| formula | system | theory | remark | quadrupole coupling C_Q of ¹⁷O [MHz] |
|---|---|---|---|---|
| amorphous InGaZnO4 cooled from the melt at 270 K/ps | O atom (bonded to 2 In and 1 Ga; to 3 In and 1 Ga without the defect; 3.57 Å from the defect) at an O vacancy (charge 0; the missing O was bonded to 1 In, 1 Ga and 1 Zn; nearest metals Zn at 1.3 Å, Ga at 2.0 Å, In at 2.4 Å, Ga at 3.2 Å and Ga at 3.5 Å) | HSE06 on r2SCAN geometries | such values missed their lab check; a learned potential made the glass | 4.93 |